Simulation summary

DFT (PBEsol) predicts that the (111) face of gamma′-AlCo$_3$ (t$_{film}$ = 4.1 Å) has a net spin moment of 1.13 μB per atom.

DFT (PBE) gives the (110) surface of Fe2CoNi (P4/mmm) (8.1 Å film) a net spin moment of 1.97 μB per atom.

DFT (PBE) predicts that Fe2O3 (R-3c) has a net spin moment of 0.40 μB per atom. Experimentally, Fe2O3 (γ) has a saturation moment per atom of 0.46 μB.

DFT (PBEsol) predicts that the (11$\bar{2}$0) face of chromium manganese telluride CrMnTe$_2$ (R3m, no. 160) (t$_{film}$ = 4.4 Å) has a net spin moment of 2.25 μB per atom.

MS2 predicts that intermetallic Co$_3$Al$_2$Fe (P$\bar{3}$m1, no. 164) has a net spin moment of 0.84 μB per atom.

DFT (PBEsol) gives the (010) face of intermetallic CoNiCu (Imm2, no. 44) (t$_{film}$ = 7.0 Å) a net spin moment of 0.77 μB per atom.

r2SCAN meta-GGA gives the (110) face of intermetallic Al$_2$MnCu (P4/mmm, no. 123) (t$_{film}$ = 7.9 Å) a net spin moment of 0.75 μB per atom.

DFT-LDA gives the (110) face of intermetallic CoNiAl$_2$ (P4/mmm, no. 123) (t$_{film}$ = 6.1 Å) a net spin moment of 0.00 μB per atom.